DFT results

compound & symmetry & functional & result \\
\hline
PtPdLa$_{2}$Ge$_{4}$ & Amm2, #38 & r²SCAN & plasma frequency 4.06 eV; rms Fermi velocity 6.38 ×10⁵ m/s; resistivity times mean free path 20.0 ×10⁻¹⁶ Ω m²; lowest plasma frequency 2.70 eV; highest plasma frequency 4.74 eV; resistivity times mean free path along best axis 15.4 ×10⁻¹⁶ Ω m² \\
TiGdO$_{3}$ & Pnma, #62 & r2SCAN+U & electron mass (along c) 2.8 m_e; electron mass (along a) 3.0 m_e; electron mass (along b) 3.7 m_e \\
FrAl5S8 & C2/m & r2SCAN shifted to the HSE06 gap & refractive index at long wavelengths 2.39; electronic permittivity 5.72; refractive index at 589 nm 2.49; birefringence at long wavelengths 0.037; birefringence at 589 nm 0.047; Abbe number 19 \\
Sc$_{5}$GeSb$_{2}$ & Pnma, #62 & r²SCAN & site moments (Ge) -0.04 μB \\